Computed values

Compound; Theory; Result
gaseous B(allyl)Cl2; PBE0-D3(BJ); "shortest center-to-ligand B-C distance 1.562 Å; largest B-C separation between central B and a ligand C 3.657 Å; R(B-Cl), central atom-ligand 1.746 Å; q_IAO of the central B 0.24 e; q_Bader(B), central atom 2.02 e"
gaseous BMe2(CH2Ph); PBE0-D3(BJ); "shortest center-to-ligand B-C distance 1.562 Å; largest B-C separation between central B and a ligand C 1.581 Å; q_IAO of the central B 0.40 e; q_Bader(B), central atom 2.00 e"